First-principles data

## α-Al2O3, chlorine–carbon complex (Cl_O–C_O), charge 0, spin 1/2, about C1 symmetry, nucleus: Al with 5 O at 1.89 to 2.06 Å and 1 C at 1.91 Å, 1.91 Å from the atom with the most spin
HSE results
quadrupole coupling eQVzz/h of ²⁷Al: -13.9 MHz
field-gradient asymmetry η: 0.19
net spin on the atom (in its Voronoi cell): 0.015 electrons
net s spin on the atom (in its PAW sphere): -0.002 electrons
net d spin on the atom (in its PAW sphere): 0.005 electrons